Calculated properties

| Crystal | Space group | Case | Method | Result |
|---|---|---|---|---|
| Be2C (diberyllium carbide) | #225 | interstitial H | the study of a defect (r2SCAN+rVV10, against HSE06's band edges) | ΔH_f of the defect at E_F = E_VBM + E_g/2 in its most favorable growth limit 3.09 eV |
| (NH4)2C4O4 (diammonium squarate) | #12 | B atom occupying a C lattice site | the study of a defect (r2SCAN+rVV10, against HSE06's band edges) | ΔH_f of the defect at E_F = E_VBM + E_g/2 in its most favorable growth limit 2.33 eV |
| orthorhombic yttrium monoaluminate | - | interstitial Li | the study of a defect (r2SCAN, against HSE06's band edges, with one trapped carrier's self-interaction removed) | ΔH_f of the defect at E_F = E_VBM + E_g/2 in its most favorable growth limit 2.07 eV; mid-gap formation enthalpy ΔH_f of the Li interstitial (Δμ_Li = 0 relative to the element) 1.48 eV |
| Be3Ge2SiAs6 | #33 | interstitial H | the study of a defect (r2SCAN+rVV10, against HSE06's band edges) | ΔH_f of the defect at E_F = E_VBM + E_g/2 in its most favorable growth limit 1.76 eV |
| Th2PbO5 | #129 | N atom occupying an O lattice site | the study of a defect (r2SCAN+rVV10, against HSE06's band edges) | ΔH_f of the defect at E_F = E_VBM + E_g/2 in its most favorable growth limit 3.12 eV |
| MgK2SbI | #129 | interstitial H | the study of a defect (r2SCAN, against HSE06's band edges) | ΔH_f of the defect at E_F = E_VBM + E_g/2 in its most favorable growth limit 1.75 eV |
| Hf3SnO8 | P-1 | O vacancy | the study of a defect (r2SCAN, against HSE06's band edges) | ΔH_f of the defect at E_F = E_VBM + E_g/2 in its most favorable growth limit 1.19 eV |
| Na4TiO4 | Cmcm | interstitial H | the study of a defect (r2SCAN, against HSE06's band edges, with one trapped carrier's self-interaction removed) | ΔH_f of the defect at E_F = E_VBM + E_g/2 in its most favorable growth limit 0.62 eV |
| As2Te2S | R-3m | Ge on As's site | the study of a defect (r2SCAN+rVV10, against HSE06's band edges) | ΔH_f of the defect at E_F = E_VBM + E_g/2 in its most favorable growth limit 0.42 eV |
| Cd3Mg4Se2S5 | #119 | N atom occupying a Se lattice site | the study of a defect (r2SCAN, against HSE06's band edges, with one trapped carrier's self-interaction removed) | ΔH_f of the defect at E_F = E_VBM + E_g/2 in its most favorable growth limit 2.72 eV |
| CdBe3S4 | P21 | P on S's site | the study of a defect (r2SCAN+rVV10, against HSE06's band edges, with one trapped carrier's self-interaction removed) | ΔH_f of the defect at E_F = E_VBM + E_g/2 in its most favorable growth limit 0.68 eV |
| BeZn3O4 | #121 | interstitial Na | the study of a defect (r2SCAN, against HSE06's band edges) | ΔH_f of the defect at E_F = E_VBM + E_g/2 in its most favorable growth limit 2.12 eV; mid-gap formation enthalpy ΔH_f of the Na interstitial (Δμ_Na = 0 relative to the element) 1.45 eV |
| RhIn3O6 | #206 | Cd atom occupying an In lattice site | the study of a defect (r2SCAN, against HSE06's band edges, with one trapped carrier's self-interaction removed) | ΔH_f of the defect at E_F = E_VBM + E_g/2 in its most favorable growth limit 1.07 eV |
| GaSi3Sb | #9 | interstitial H | the study of a defect (r2SCAN+rVV10, against HSE06's band edges) | ΔH_f of the defect at E_F = E_VBM + E_g/2 in its most favorable growth limit 1.61 eV |
| Al3InP4 | #31 | Si atom occupying a P lattice site | the study of a defect (r2SCAN, against HSE06's band edges) | ΔH_f of the defect at E_F = E_VBM + E_g/2 in its most favorable growth limit 1.47 eV |
| ZrHfSi2O8 | #119 | S atom occupying a Si lattice site | the study of a defect (r2SCAN, against HSE06's band edges) | ΔH_f of the defect at E_F = E_VBM + E_g/2 in its most favorable growth limit 1.43 eV |
| Ge2SiO6 | #136 | interstitial Ne | the study of a defect (r2SCAN, against HSE06's band edges) | ΔH_f of the defect at E_F = E_VBM + E_g/2 in its most favorable growth limit 5.77 eV; ΔE_f of the interstitial (E_F at mid-gap, μ of the pure element) 5.77 eV |
| Cu2K4Te2S | #60 | Ni atom occupying a Cu lattice site | the study of a defect (r2SCAN, against HSE06's band edges) | ΔH_f of the defect at E_F = E_VBM + E_g/2 in its most favorable growth limit 0.82 eV |
| SnHg2SiP4 | #82 | interstitial H | the study of a defect (r2SCAN, against HSE06's band edges) | ΔH_f of the defect at E_F = E_VBM + E_g/2 in its most favorable growth limit 1.03 eV |
| SnMg2SiN4 | #7 | Al atom occupying a Si lattice site | the study of a defect (r2SCAN+rVV10, against HSE06's band edges, with one trapped carrier's self-interaction removed) | ΔH_f of the defect at E_F = E_VBM + E_g/2 in its most favorable growth limit 0.80 eV |
| WAlBiO6 | #143 | N atom occupying an O lattice site | the study of a defect (r2SCAN, against HSE06's band edges) | ΔH_f of the defect at E_F = E_VBM + E_g/2 in its most favorable growth limit 2.49 eV |
| InCdPS | #160 | interstitial H | the study of a defect (r2SCAN, against HSE06's band edges) | ΔH_f of the defect at E_F = E_VBM + E_g/2 in its most favorable growth limit 1.10 eV |
| Be2Ge2AsP3 | #5 | B atom occupying a Ge lattice site | the study of a defect (r2SCAN, against HSE06's band edges) | ΔH_f of the defect at E_F = E_VBM + E_g/2 in its most favorable growth limit 0.84 eV |
| Sr3B2N4 | #227 | Na atom occupying a Sr lattice site | the study of a defect (r2SCAN, against HSE06's band edges, with one trapped carrier's self-interaction removed) | ΔH_f of the defect at E_F = E_VBM + E_g/2 in its most favorable growth limit 1.32 eV |